DFT results

* (0001) surface of β-Si3N4 bearing 6.0 NH2 and 6.0 NH per square nanometer, band of the umbrella of CH3 bonded to N (mixed with the antisymmetric deformation of CH3 bonded to N; 4 modes per cell) at the reacting site after the step N-H* + SiMe2(NMe2)2 → N-SiMe(NMe2)2* + CH4, simulation cell of 1.5 nm²: r2SCAN+rVV10 (remark: such values missed their lab check in r2SCAN+rVV10; the product may have lower forms) harmonic wavenumber (intensity-weighted mean) 1456 cm-1, harmonic wavenumber with D in place of H 1104 cm-1
* (101)-oriented alpha-cristobalite SiO2 with 4.9 Q3 Si-OH surface sites per nm², band of the Si-O stretch of OH bonded to Si (mixed with the motion of the slab's own bonds; 2 modes per cell) at the reacting site after the step Hf-O-H* + SiCl4 → Hf-O-SiCl3* + HCl (earlier: HfCl4 binds at O-H and loses Cl as HCl, then H2O replaces the grafted group's Cl with OH, releasing HCl (three times)), simulation cell of 1.6 nm²: r2SCAN+rVV10 (remark: such values missed their lab check in r2SCAN+rVV10; the product may have lower forms) harmonic wavenumber (intensity-weighted mean) 956 cm-1, harmonic wavenumber with D in place of H 953 cm-1
* (001) face of silicon (2×1 structure, rest of the surface covered with H), band of the antisymmetric Si-H stretch of SiH3 bonded to Si (2 modes per cell) at the reacting site after the step Si2H6(g) → Si2H5* + H* (at the two atoms of one dimer (bare Si and bare Ge)), simulation cell of 2.4 nm²: r2SCAN+rVV10 (remark: the product may have lower forms) harmonic wavenumber (intensity-weighted mean) 2216 cm-1, anharmonic wavenumber (Morse estimate) 2139 cm-1, harmonic wavenumber with D in place of H 1601 cm-1
* 4H-SiC (P63mc), C on Si's site next to Cl on C's site, 4H polytype, charge +3, Cs symmetry, local vibrational mode: the 3rd highest of 4, mostly of atoms other than the defect's C, in a phonon gap: RPBE at r2SCAN's lattice (remark: its lab check passed, but had no case like this) harmonic wavenumber 647 cm-1